Calculated properties

compound  space group  system  functional  surface energy [J/m2]
Nd₂CuIn₃  P3m1  (101̄3) surface  r²SCAN  1.05